PBEsol run on Zn5S3Te2 (R3m), -1% uniaxial strain along [11-20] (remark: doubtful: the gap is so narrow that the bands may be crossed or inverted) finished: theoretical bandgap energy = 0.08 eV
PBEsol run on B2 TiRu (Pm-3m), -1.6% biaxial strain in the (110) plane finished: softest optical mode frequency at q = 0 (negative if unstable) = 229.4 cm-1
PBEsol run on CaCdCo4O8 (F-43m) finished: electron effective mass m* = 0.84 m_e
HSE06 run on Sc3Ga2N5 (Immm, no. 71), lattice parameters set to Sc3In2N5 values finished: theoretical Eg (direct) = 2.164 eV
r²SCAN+rVV10 run on TaVSe5 (Pm, no. 6) finished: theoretical Eg (direct) = 0.505 eV
SevenNet-l3i5 (machine-learned potential) run on MnFe5Co (Cm, no. 8) (remark: without LO-TO splitting) finished: highest optical phonon frequency at Γ = 256 cm-1
AM05 run on Na2Cd3Te4 (P-43m, no. 215) finished: electron effective mass m* = 0.11 m_e
PBE run on Ba2LaTaO6 (R-3, no. 148), [0001] axis strained uniaxially by -1.5% finished: strain energy per atom = 1.583 meV/atom, tension-positive uniaxial stress = -1.951 GPa
PBEsol run on InGa2N3 (Cm, no. 8), ε_biax = +1.5% in the (001) plane finished: lattice parameter a = 17.45 Å, b lattice parameter = 3.339 Å, length of lattice vector c = 5.331 Å, density = 6.334 g/cm3, average nearest-neighbor distance ⟨dNN⟩ = 1.982 Å, minimum first-shell coordination distance d_min of N = 1.914 Å
r²SCAN run on BaSrTi2O6 (BST 50/50) (P4/mmm, no. 123), ε_biax = -1% in the (110) plane finished: ε⊥ (normal to the (110) plane) = 0.593 %
r²SCAN run on Sb4S3Te3 (R3m, no. 160) (remark: doubtful: it includes the strain energy of another functional's geometry) finished: formation energy = -0.17 eV per atom
SCAN run on VWC2 (Pmm2), -1.5% biaxial strain in the (001) plane finished: DOS near EF (about ±0.2 eV) = 0.680 states/eV per atom, mean Fermi velocity ⟨vF⟩ = 3.119 10⁵ m/s
r²SCAN run on GeSi5 (Imm2, no. 44) finished: largest Ge–ligand distance in the first coordination shell = 2.403 Å
MS2 run on ZrW2N3 (Immm, no. 71), lattice parameters set to ZrTi2N3 values finished: DOS near EF (about ±0.2 eV) = 0.529 states/eV per atom
PBEsol run on Fe3Co3Pt2 (Pmmm, no. 47), [100] axis strained uniaxially by +1.5% (remark: doubtful) finished: strain averaged over the two transverse directions = -0.598 %
PBEsol run on Zr3O (P6322), -1.5% uniaxial strain along [11-20] finished: DOS near EF (about ±0.2 eV) = 0.705 states/eV per atom, strain energy per atom = 1.776 meV/atom, tension-positive uniaxial stress = -2.047 GPa